Computed values

Compound  System  Functional  Remark  Formation energy at the Fermi energy of the electrode, using N$_{2}$ and O$_{2}$ molecules as chemical potential references [eV]
N on O's site in a stack of amorphous ZrO$_{2}$ between TiN(001) electrodes  interface 1, 2.1 Å from the electrode's outermost plane, site bonded to 1 Ti and 3 Zr, 8.6×10¹³ /cm²  DFT-HSE06  one site in one model; includes another atom's leaving its site; includes a wider rearrangement of the stack; far spins add noise; not checked against measurements  1.69